Q: What does RPBE ΔSCF on r²SCAN+rVV10 geometries give for a C atom (bonded to H and 2 C; one of 5 alike) of intact adsorbed benzaldehyde on O(2×1)/Mo(110) with threefold-hollow adsorption at θ_O = 0.5 (coverage 0.89 per nm²) (remark: not checked against measurements)?
A: The core-level C 1s binding-energy shift (relative to C bonded to H and 2 C in gaseous benzaldehyde, 1.38 and 1.39 Å from its heavy neighbours, after adding the adsorbate-free surface's work function) is -1.82 eV.

Q: What does r²SCAN give for an O atom (bonded to 1 In, 1 Ga and 1 Zn; 3.76 Å from the defect) at an O vacancy (charge +2; the missing O was bonded to 2 In, 1 Ga and 1 Zn; nearest metals Zn at 2.0 Å, In at 2.4 Å, Ga at 2.6 Å, In at 2.8 Å and Zn at 3.2 Å) in a-InGaZnO$_{4}$ (cooling rate 3 K/ps) (remark: such values missed their lab check; a learned potential made the glass; the sign means little, as η is near 1)?
A: The quadrupole coupling C_Q of ¹⁷O is 3.51 MHz and the field-gradient asymmetry η is 0.95.

Q: What does DLPNO-CCSD(T)/CBS//B3LYP-D4 plus ωB97M-V/SMD solvation give for hydrolytic Si–N scission by the acid H$_{3}$O⁺(aq) in a Si(NH$_{2}$)$_{2}$(OH)-NHSiH$_{3}$ cluster representing silicon nitride (no further explicit waters, etchant at 1 mol/L, associative path) (remark: this method missed its lab check; the change with temperature is unreliable; probably overstates the barrier, as another protonated group would leave first; with so few waters the separated reactants lie too high, so the etchant seems too reactive; ωB97M-V's Si-N barriers are far below those from measured etch rates)?
A: The log10 of the Eyring rate per bond in s⁻¹ (80 °C, 1 mol/L of etchant) is -6.2 and the log10 of the Eyring rate per bond in s⁻¹ (160 °C, 1 mol/L of etchant) is -2.7.

Q: What does PBE0-D3(BJ) on r²SCAN+rVV10 geometries give for the reaction Si-O + HCl → Si-Cl + H-O of one molecule with one Si-O bond in vitreous Si$_{2}$N$_{2}$O (at one 1.64 Å bond picked as typical, with the attacked Si bonded to 1 O and 3 N, and the leaving O to 2 Si at an angle of 126° to the bond) (remark: the same calculation in r2SCAN+rVV10 missed its lab check on reaction energies; a learned potential made the glass; other bonds change too)?
A: The reaction energy (from the free gas and the empty glass, negative if favourable) is 1.04 eV.

Q: What does RPBE at r²SCAN's lattice give for the C-Ge pair (C$_{O}$–Ge$_{Al}$) in alpha-aluminium oxide in R$\bar{3}$c, rhombohedral (charge -1, C1 symmetry)?
A: The bond length C-Ge (at the defect) is 1.770 Å.

Q: What does r²SCAN on r²SCAN+rVV10 geometries give for the reaction Si-O + NH3 → Si-NH2 + H-O of one molecule with one Si-O bond in vitreous SiO$_{2}$ (at one 1.63 Å bond picked as typical, with the attacked Si bonded to 4 O, and the leaving O to 2 Si at an angle of 126° to the bond) (remark: barely checked against measurements; a learned potential made the glass; probably about 0.2 eV too low, to judge by coupled cluster on molecules)?
A: The transition-state energy (relative to the free gas and the empty glass) is 1.95 eV.

Q: What does binary-encounter-Bethe (BEB) theory on Hartree-Fock orbitals with an ωB97M-V threshold give for gaseous SrBr (name: strontium monobromide) (remark: not checked against measurements)?
A: The peak total electron-impact ionization cross section is 10.3 Å² and the electron energy at the peak of the ionization cross section is 40 eV.

Task: estimate the LAK on r²SCAN geometries result for a Ga atom (neighbours O at 1.88, 1.89, 1.95, 1.95 and 2.07 Å; nearest metal Ga at 2.84 Å; 4.44 Å from the defect) at an O vacancy holding one H (charge 0; as H on metal; the missing O was bonded to 3 Ga; nearest metals Ga at 1.9 Å, Ga at 2.0 Å, Ga at 3.0 Å, Ga at 3.0 Å and Ga at 3.0 Å) in amorphous-phase Ga$_{2}$O$_{3}$ (remark: a learned potential made the glass; this form is never the stable one in HSE06).
Answer: net s spin on the atom (in its PAW sphere) 0.004 electrons, net p spin on the atom (in its PAW sphere) 0.002 electrons and net d spin on the atom (in its PAW sphere) 0.001 electrons